Computed values

* amorphous phase of In-Ga-Zn-O with 3:1:1 cation stoichiometry, Ga atom (bonded to 4 O; 3.84 Å from the defect) at interstitial H (charge -1; as H on metal; nearest metals In at 1.8 Å, In at 2.2 Å, Ga at 2.6 Å, In at 2.8 Å and In at 3.4 Å): r2SCAN meta-GGA (remark: such values missed their lab check; a learned potential made the glass; usually not the lowest form at this charge; includes a lasting rearrangement of the glass) ⁷¹Ga quadrupolar coupling constant C_Q 19.4 MHz, EFG asymmetry parameter η 0.56
* non-crystalline InGaZnO4 formed by cooling at 270 kelvin per picosecond, Ga atom (bonded to 5 O at 1.83 to 2.05 Å), defect-free, quenched sample 8: r2SCAN with semicore states (remark: such values missed their lab check; a learned potential made the glass) ⁷¹Ga quadrupolar coupling constant C_Q -18.5 MHz
* amorphous Ga2O3, Ga atom (bonded to 5 O and 1 H; to 5 O without the defect; 1.74 Å from the defect) at an O vacancy holding one H (charge +1; as H on metal; the missing O was bonded to 3 Ga; nearest metals Ga at 1.7 Å, Ga at 1.9 Å, Ga at 2.1 Å, Ga at 3.3 Å and Ga at 3.4 Å): HSE06 on r2SCAN geometries (remark: such values missed their lab check; a learned potential made the glass) ⁷¹Ga quadrupolar coupling constant C_Q -16.1 MHz
* amorphous In-Ga oxide (In:Ga = 1:2), Ga atom (bonded to 4 O; to 5 O without the defect; 2.58 Å from the defect) at an O vacancy holding two H (charge +2; as one H on metal and a hydroxyl; the missing O was bonded to 1 In and 2 Ga; nearest metals Ga at 1.8 Å, In at 2.1 Å, Ga at 2.2 Å, In at 3.3 Å and Ga at 3.6 Å): HSE06 on r2SCAN geometries (remark: such values missed their lab check; a learned potential made the glass; the structure isn't a minimum in HSE06) ⁷¹Ga quadrupolar coupling constant C_Q 16.5 MHz
* amorphous In-Ga-Zn oxide (In:Ga:Zn = 1:3:6), Ga atom (bonded to 4 O at 1.79 to 1.91 Å), defect-free, quenched sample 3: r2SCAN with semicore states (remark: such values missed their lab check; a learned potential made the glass) ⁷¹Ga quadrupolar coupling constant C_Q -19.9 MHz
* amorphous In-Ga-Zn oxide (In:Ga:Zn = 1:2:1), Ga atom (bonded to 5 O; 3.89 Å from the defect) at an O vacancy holding one H (charge +1; as H on metal; the missing O was bonded to 3 Ga; nearest metals Ga at 1.9 Å, Ga at 2.3 Å, Ga at 2.3 Å, Zn at 2.5 Å and Ga at 3.4 Å): HSE06 on r2SCAN geometries (remark: such values missed their lab check; a learned potential made the glass; the sign means little, as η is near 1) ⁷¹Ga quadrupolar coupling constant C_Q -15.2 MHz
* amorphous phase of In-Ga-Zn-O with 3:1:2 cation stoichiometry, Ga atom (bonded to 6 O; to 5 O without the defect; 3.93 Å from the defect) at interstitial H (charge -1; as H on metal; nearest metals Zn at 1.7 Å, Zn at 1.7 Å, In at 3.0 Å, In at 3.2 Å and Ga at 3.3 Å): HSE06 on r2SCAN geometries (remark: such values missed their lab check; a learned potential made the glass; the structure isn't a minimum in HSE06; usually not the lowest form at this charge; includes a lasting rearrangement of the glass) ⁷¹Ga quadrupolar coupling constant C_Q 10.9 MHz
* amorphous In-Ga mixed oxide with a molar In-to-Ga ratio of 1:5, Ga atom (bonded to 5 O; 3.52 Å from the defect) at interstitial H (charge +1; as a hydroxyl; nearest metals In at 2.4 Å, Ga at 2.5 Å, In at 2.6 Å, Ga at 3.0 Å and Ga at 3.4 Å): r2SCAN meta-GGA (remark: such values missed their lab check; a learned potential made the glass) ⁷¹Ga quadrupolar coupling constant C_Q -12.3 MHz, EFG asymmetry parameter η 0.81
* amorphous In-Ga mixed oxide with a molar In-to-Ga ratio of 1:1, Ga atom (bonded to 4 O; 3.26 Å from the defect) at interstitial H (charge +1; as a hydroxyl; nearest metals In at 2.6 Å, In at 2.7 Å, In at 2.7 Å, In at 3.0 Å and Ga at 3.0 Å): r2SCAN meta-GGA (remark: such values missed their lab check; a learned potential made the glass; includes a lasting rearrangement of the glass) ⁷¹Ga quadrupolar coupling constant C_Q 12.1 MHz, EFG asymmetry parameter η 0.45
* amorphous In-Ga-Zn oxide (In:Ga:Zn = 1:4:1), Ga atom (bonded to 4 O at 1.80 to 1.87 Å) (the lower in coupling of 2 such), defect-free, quenched sample 2: r2SCAN with semicore states (remark: such values missed their lab check; a learned potential made the glass) ⁷¹Ga quadrupolar coupling constant C_Q 14.9 MHz
* amorphous phase of In-Ga-Zn-O with 10:1:1 cation stoichiometry, Ga atom (bonded to 5 O; 3.07 Å from the defect) at interstitial H (charge -1; as H on metal; nearest metals In at 1.8 Å, In at 1.9 Å, Ga at 3.1 Å, Ga at 3.3 Å and In at 3.3 Å): HSE06 on r2SCAN geometries (remark: such values missed their lab check; a learned potential made the glass; usually not the lowest form at this charge; includes a lasting rearrangement of the glass) ⁷¹Ga quadrupolar coupling constant C_Q -9.4 MHz
* amorphous Ga-Zn mixed oxide with a molar Ga-to-Zn ratio of 1:5, Ga atom (bonded to 4 O; 3.85 Å from the defect) at an O vacancy (charge 0; the missing O was bonded to 4 Zn; nearest metals Zn at 1.6 Å, Zn at 1.7 Å, Zn at 1.7 Å, Zn at 1.9 Å and Zn at 3.7 Å): HSE06 on r2SCAN geometries (remark: such values missed their lab check; a learned potential made the glass) ⁷¹Ga quadrupolar coupling constant C_Q 31.0 MHz
* amorphous phase of In-Ga-Zn-O with 2:2:1 cation stoichiometry, Ga atom (bonded to 5 O; 3.84 Å from the defect) at interstitial H (charge -1; as H on metal; nearest metals Ga at 1.8 Å, Zn at 1.9 Å, In at 2.0 Å, Ga at 3.3 Å and Zn at 3.7 Å): LAK on r2SCAN geometries (remark: such values missed their lab check; a learned potential made the glass; usually not the lowest form at this charge) ⁷¹Ga quadrupolar coupling constant C_Q -16.7 MHz
* amorphous phase of In-Ga-Zn-O with 1:3:2 cation stoichiometry, Ga atom (bonded to 4 O at 1.81 to 1.85 Å), defect-free, quenched sample 7: r2SCAN with semicore states (remark: such values missed their lab check; a learned potential made the glass; the sign means little, as η is near 1) ⁷¹Ga quadrupolar coupling constant C_Q -8.8 MHz
* amorphous Ga-Zn mixed oxide with a molar Ga-to-Zn ratio of 2:1, Ga atom (with a share of the trapped electrons; neighbours O at 1.85, 1.88 and 1.93 Å; nearest metal Ga at 2.64 Å; 1.61 Å from the defect) at an O vacancy (charge 0; the missing O was bonded to 3 Ga; nearest metals Ga at 1.4 Å, Ga at 1.6 Å, Ga at 2.3 Å, Zn at 3.2 Å and Ga at 3.3 Å): r2SCAN meta-GGA (remark: such values missed their lab check; a learned potential made the glass) ⁷¹Ga quadrupolar coupling constant C_Q -18.9 MHz, EFG asymmetry parameter η 0.43
* amorphous Ga-Zn mixed oxide with a molar Ga-to-Zn ratio of 5:1, Ga atom (bonded to 5 O at 1.86 to 2.00 Å), defect-free, quenched sample 2: r2SCAN meta-GGA (remark: such values missed their lab check; a learned potential made the glass) ⁷¹Ga quadrupolar coupling constant C_Q 6.0 MHz, EFG asymmetry parameter η 0.86